First-principles data

hexagonal CaAlSbO [P63mc, hexagonal] | r2SCAN meta-GGA | enthalpy of formation: -1.82 eV per atom